First-principles data

| crystal | symmetry | system | functional | remark | result |
|---|---|---|---|---|---|
| Al2GeO5 | Cmcm | - | rigid-ion Morse (force field) | doubtful: it relaxed to a cell whose proportions differ from the given one's by over 8% | bulk modulus 207 GPa |
| TaTiCu3Ga | Amm2 | - | PET-OMat-S (machine-learned potential) | - | volume 14.4 Å³/atom |
| Mg2Ga | P-62m | (10-10) surface, 20.1 Å film | HSE06 | doubtful: it includes the strain energy of another functional's geometry | surface energy 0.78 J/m2 |
| Sr2Pd | Pnma | (001) face, film thickness 4.8 Å | PBEsol | - | work function 2.29 eV |
| MgGeSn2O6 | R3 | Bi substituting for Sn (site 1 of 2), 1 in 8 | HSE06 | doubtful: it includes the strain energy of another functional's geometry | substitution energy 1.73 eV |
| Y2Ni2Ga | Immm | (010) face, film thickness 13.2 Å | LDA | - | density of states within about 0.2 eV of the Fermi level 0.841 states/eV per atom |
| V3WRh8 | C2/m | - | PET-MAD-S 1.6 (machine-learned potential) | - | volume 13.8 Å³/atom |
| Ag5Al2 | I4/mmm | (110) face, film thickness 6.5 Å | PBEsol | - | work function 4.42 eV |
| CdSbSe2I | C2/m | - | LDA | - | theoretical widest gap near the Fermi level 0.952 eV; theoretical gap between filled and empty levels 0.952 eV |
| YScSb2 | P-3m1 | - | HSE06 | - | density of states within about 0.2 eV of the Fermi level 0.123 states/eV per atom |
| Cs4IrRhBr10 | I4/mmm | - | BEEF-vdW | - | theoretical band gap 0.00 eV |
| ZnCdMnNbO6 | P1 | - | HSE06 | - | net magnetic moment 0.40 μB/atom |
| Ag2ZnAlTe4 | I-4 | Ge_Al defect, 1/4 substitution | MACE-MPA-0 (machine-learned potential) | - | substitution energy 0.84 eV |
| MnGa2O4 | C2/m | (110) surface, 11.5 Å film | r2SCAN+rVV10 | not the ground state | ionization energy 4.53 eV |
| ZrTa2WC4 | - | (11-20) surface slab, film thickness ~8 Å | HSE06 | - | work function 3.81 eV |
| A15 Mo3Ge | Pm-3n | Pd_Ge defect, 1/8 substitution | optB88-vdW | - | density of states within about 0.4 eV of the Fermi level 0.515 states/eV per atom |
| ordered Mg0.5Zn0.5S0.875Se0.125 | Pm | N_S defect (site 5 of 7), 1/14 substitution | HSE06 | - | theoretical widest gap near the Fermi level 3.247 eV; theoretical gap between filled and empty levels 0.000 eV |
| Sc2PBi | R-3m | Zr_Sc defect, 1/14 substitution | PET-OMAD-S (machine-learned potential) | - | substitution energy 0.35 eV |
| TiCr3CuTe8 | R3m | - | AM05 | - | theoretical band gap 0.00 eV |
| MgZrSb | I4/mmm | (001) face, film thickness 14.7 Å | r2SCAN+SOC | doubtful: it includes the strain energy of another functional's geometry | surface energy 0.57 J/m2 |
| Rb8Na4Bi3As | Imm2 | - | HSE06 | - | theoretical band gap 0.40 eV |
| SrNi4O8 | R-3m | Hf substituting for Ni (site 1 of 2), 1 in 8 | PBEsol | - | substitution energy -7.33 eV |
| NaHgSe | C2/m | - | HSE06 | - | theoretical widest gap near the Fermi level 2.269 eV; theoretical gap between filled and empty levels 2.269 eV |
| CaNiSiGe2 | I4mm | (100) face, film thickness 8.4 Å | TM | - | work function 4.13 eV |
| GeBiTe3 | P2_1/m | - | r2SCAN+rVV10 | - | mean spacing of the layers 10.28 Å |
| CrFe4Rh | F-43m | neutral Fe vacancy, 24-atom cell, from the pure elements | MACE-MPA-0 (machine-learned potential) | - | formation energy 1.21 eV |
| ZnSi2O5 | Cmcm | - | rigid-ion Morse (force field) | doubtful: it relaxed to a cell whose proportions differ from the given one's by over 8% | shear modulus (Hill average) 74.39 GPa; Young's modulus (Hill average) 192.3 GPa; Poisson's ratio (Hill average) 0.292; longitudinal speed of sound in a polycrystal 7.779 km/s; transverse speed of sound in a polycrystal 4.213 km/s; elastic Debye temperature 650.1 K |
| Li3Tl | Fm-3m | Ge_Tl defect, 1/8 substitution | PBEsol | - | substitution energy -0.33 eV |
| ZrIr2Zn | Fm-3m | (110) surface, 4.4 Å film | HSE06 | - | work function 4.25 eV |
| Sc3Rh | Pnma | (010) surface, 12.6 Å film | r2SCAN+SOC | - | density of states within about 0.2 eV of the Fermi level 1.188 states/eV per atom |
| La2Ni2Ga | C2/c | (100) surface, 13.6 Å film | BEEF-vdW | - | work function 2.60 eV |
| Pd2Cu2InSn | I4mm | (100) face, film thickness 7.5 Å | PBEsol | - | surface energy 1.23 J/m2 |